WC run on layered perovskite Sr2TiO4 finished: directionally averaged hole effective mass (harmonic mean) = 1.422 m_0
DFT (PBEsol) run on ordered Sc0.5Al0.5N (R3m), +0.5% uniaxial deformation along [1-100] (remark: doubtful) finished: directionally averaged hole effective mass (harmonic mean) = 2.175 m_0
DFT (PBE) run on KH (Fm-3m) finished: directionally averaged hole effective mass (harmonic mean) = 1.240 m_0, polycrystalline shear modulus in the Voigt-Reuss-Hill approximation = 10.59 GPa, polycrystalline Young's modulus (Hill) = 25.29 GPa, C11 = 28.45 GPa, C12 = 6.42 GPa
DFT-LDA run on zinc-blende ZnS (F-43m), +1.5% uniaxial deformation along [001] finished: directionally averaged hole effective mass (harmonic mean) = 0.367 m_0, E_strained − E_unstrained = 0.733 meV per atom, uniaxial stress (+ tensile, − compressive) = 0.986 GPa; vs experimental value: unstrained ZnS (zincblende, F-43m): hole mass 0.59 m_e (300 K)
DFT (PBEsol) run on ordered Mg0.5Zn0.5Se (P3m1), (0001) plane strained biaxially by -1.5% finished: directionally averaged hole effective mass (harmonic mean) = 0.338 m_0, polycrystalline shear modulus in the Voigt-Reuss-Hill approximation = 18.81 GPa, polycrystalline Young's modulus (Hill) = 51.05 GPa, C11 = 87.30 GPa, C12 = 48.11 GPa
DFT (PBEsol) run on antifluorite Li2Se (Fm-3m) finished: directionally averaged hole effective mass (harmonic mean) = 0.558 m_0, polycrystalline shear modulus in the Voigt-Reuss-Hill approximation = 26.89 GPa, polycrystalline Young's modulus (Hill) = 64.29 GPa, C11 = 68.31 GPa, C12 = 18.63 GPa
r2SCAN meta-GGA run on CsHgF3 (Pm-3m), on the lattice of CsCdF3 (remark: doubtful) finished: directionally averaged hole effective mass (harmonic mean) = 0.809 m_0
revPBE run on cubic perovskite CsCdF3 (Pm-3m) (remark: doubtful) finished: directionally averaged hole effective mass (harmonic mean) = 1.233 m_0
rVV10 run on GaAl2BN4 (I-42m), (100) in-plane biaxial strain of +1.6%, no out-of-plane cell relaxation finished: directionally averaged hole effective mass (harmonic mean) = 0.587 m_0
DFT (PBEsol) run on B3 AlSb, +1.5% uniaxial deformation along [111] finished: directionally averaged hole effective mass (harmonic mean) = 0.171 m_0, polycrystalline shear modulus in the Voigt-Reuss-Hill approximation = 29.10 GPa, polycrystalline Young's modulus (Hill) = 73.51 GPa, E_strained − E_unstrained = 1.888 meV per atom, uniaxial stress (+ tensile, − compressive) = 1.354 GPa; vs experimental value: unstrained AlSb (F-43m): hole mass 0.4 m_e, shear modulus 33 GPa (polycrystal, 298 K); unstrained AlSb (zincblende, F-43m): Young's modulus 79.4 GPa (isotropic polycrystal average)
DFT (PBEsol) run on CaAlSiH (P3m1), (0001) plane strained biaxially by -2% (remark: doubtful: the gap is so narrow that the bands may be inverted) finished: directionally averaged hole effective mass (harmonic mean) = 0.280 m_0
r2SCAN meta-GGA run on YScGa2N4 (P4mm), on the lattice of YScIn2N4 finished: directionally averaged hole effective mass (harmonic mean) = 0.329 m_0